Task: estimate the DFT (r2SCAN) result for cadmium aluminum selenide (CdAl2Se4) (Fd-3m).
Answer: main component V_zz of the EFG tensor at Cd 0.00 ×10²¹ V/m², main component V_zz of the EFG tensor at Al -0.36 ×10²¹ V/m², electric field gradient asymmetry η at the aluminum nucleus 0.00, Al quadrupolar coupling constant C_Q (absolute value) 1.27 MHz, highest nuclear quadrupole resonance frequency of aluminum 0.380 MHz and main component V_zz of the EFG tensor at Se 2.54 ×10²¹ V/m²

Q: What does DFT (r2SCAN) give for Zr2CrZn (P4/mmm)?
A: The intraband plasma frequency is 3.37 eV, the root-mean-square Fermi velocity is 3.59 ×10⁵ m/s, the figure of merit ρ_0λ is 16.7 ×10⁻¹⁶ Ω m², the lowest free-carrier plasma energy is 2.49 eV, the largest intraband plasma frequency is 3.73 eV and the best-axis ρλ is 13.8 ×10⁻¹⁶ Ω m².

Task: estimate the r2SCAN+U shifted to the HSE06 gap result for CaCoF5 (C2/c).
Answer: refractive index n_c at 589 nm 1.48, n_b(589 nm) 1.49 and refractive index at 589 nm normal to the bc plane 1.59

Task: estimate the DFT (r2SCAN) result for Cu(PF6)F (Imma).
Answer: G 12.4 GPa, Young's modulus of elasticity 30.9 GPa, Poisson ratio (ν) 0.25, density 3.24 g/cm³, hydrostatic bulk modulus 11.2 GPa and A_U 5.6